Q: What does DFT-r2SCAN give for the (010) surface of Hf2N (space group Pnnm) (10.9 Å film)?
A: The density of states N(E) averaged over approximately EF ± 0.2 eV is 0.614 states/eV per atom.

Q: What does DFT-r2SCAN give for a (100)-oriented surface of orthorhombic ordered Mg₀.₅Cd₀.₅S₀.₅Se₀.₅ (space group Pmn2₁) (film 10.4 angstroms in thickness)?
A: The ionization potential is 6.30 eV.

Q: What does DD-RSH-CAM give for the neutral Ca self-interstitial (Caᵢ) in rhombohedral ordered CaSn₀.₇₅Ge₀.₂₅N₂ (space group R3̄m) (32-atom simulation cell)?
A: The calculated largest spacing between adjacent energy levels near the Fermi level is 1.556 eV and the calculated occupied-unoccupied gap is 1.556 eV.

Task: estimate the DFT-r2SCAN result for Bi-site Ge (Ge_Bi) in rhombohedral Bi₆O₁₂Te (space group R3̄) (16.7% Ge substitution).
Answer: M_tot per cell 1 μB and maximum site-projected spin moment 0.159 μB

Q: What does DFT-PBEsol give for tetragonal Cs₂F₅OSb (space group I4mm) (remark: doubtful)?
A: The hole effective mass (harmonic mean over directions) is 3.221 m_e.

Q: What does DFT-HSE06 give for the (100) surface of LaCuNiGe2 (space group P4/nmm) (4.2 Å film)?
A: The calculated bandgap is 0.00 eV.

Q: What does DFT-PBEsol give for tetragonal strontium calcium antimonide SrCaSb (space group I4/mmm)?
A: The bulk modulus K is 34 GPa.

Task: estimate the DFT-PBEsol result for neutral antisite Ti on the Mo sublattice (Ti_Mo) (site 2 of 3) in rhombohedral intermetallic TiMo₇ (space group R3̄m) (32-atom simulation cell).
Answer: density of states N(E) averaged over approximately EF ± 0.4 eV 0.594 states/eV per atom

Q: What does DFT-HSE06 give for a neutral Ti-site vacancy (V_Ti) (13-fold site) in tetragonal intermetallic Ti₄FeZn (space group P4/mmm) (24-atom simulation cell)?
A: The density of states N(E) averaged over approximately EF ± 0.4 eV is 0.607 states/eV per atom.

Q: What does DFT-r2SCAN give for a (100)-oriented surface of orthorhombic NbO₃Sr (film 8.5 angstroms in thickness)?
A: The mean NN distance is 2.077 Å, the slab thickness between the outermost nuclei is 7.640 Å and the separation of the closest pair of atoms is 1.845 Å.

Q: What does DFT-HSE06 give for Fe8Co2Si (space group C2/m) (remark: doubtful: it includes the strain energy of another functional's geometry)?
A: The heat of formation is -0.11 eV/atom.

Q: What does DFT-r2SCAN give for a (010)-oriented surface of monoclinic cesium strontium zinc sulfide Cs₂SrZn₂S₄ (space group C2/m) (film 8.1 angstroms in thickness)?
A: The EA is 2.10 eV.